Computed values

## InGaTe in No. 156, -2% uniaxial deformation along [0001]
PET-OMAD-S (machine-learned potential) results
remark: without LO-TO splitting
top zone-centre optical mode: 134 cm⁻¹

## Mn3Pt2 in No. 123
r²SCAN results
remark: not the ground state; doubtful; without LO-TO splitting
top zone-centre optical mode: 262 cm⁻¹

## Br2ICl in C2/m, -1.5% biaxial strain in the (001) plane
rVV10 results
remark: doubtful: it relaxed to a cell whose proportions differ from the given one's by over 8%; without LO-TO splitting
top zone-centre optical mode: 239 cm⁻¹

## MgCu4Sn in No. 216, +2% isotropic strain within the (001) plane
PET-OMAD-S (machine-learned potential) results
remark: without LO-TO splitting
top zone-centre optical mode: 294 cm⁻¹

## ZnAs in Pbca, -1.6% uniaxial strain along [010]
r²SCAN results
remark: without LO-TO splitting
top zone-centre optical mode: 261 cm⁻¹

## Zr2Ir2BiSb in No. 115
PET-OMAD-S (machine-learned potential) results
remark: without LO-TO splitting
top zone-centre optical mode: 220 cm⁻¹

## CaBiO2I in No. 107
GGA-PBEsol results
remark: without LO-TO splitting
top zone-centre optical mode: 441 cm⁻¹

## Sc3CuO6 in No. 2
r²SCAN results
remark: without LO-TO splitting
top zone-centre optical mode: 682 cm⁻¹

## LuSc3O6 in No. 146
MACE-MPA-0 (machine-learned potential) results
remark: without LO-TO splitting
top zone-centre optical mode: 608 cm⁻¹

## LaSI in R-3m
r2SCAN+D3(BJ) results
remark: without LO-TO splitting
top zone-centre optical mode: 261 cm⁻¹

## Ga5PAs4 in No. 119
GGA-PBEsol results
remark: without LO-TO splitting
top zone-centre optical mode: 349 cm⁻¹

## Ga5P2Sb3 in R3m
PET-MAD-S 1.6 (machine-learned potential) results
remark: without LO-TO splitting
top zone-centre optical mode: 358 cm⁻¹

## alpha-TiPd
HSE06 results
remark: without LO-TO splitting
top zone-centre optical mode: 246 cm⁻¹

## K2LiInBr2Cl4 in No. 1
r²SCAN results
remark: without LO-TO splitting
top zone-centre optical mode: 269 cm⁻¹

## ZrTiCu in No. 129
GGA-PBEsol results
remark: without LO-TO splitting
top zone-centre optical mode: 294 cm⁻¹

## Ti3TaO in No. 221
GGA-PBEsol results
remark: without LO-TO splitting
top zone-centre optical mode: 561 cm⁻¹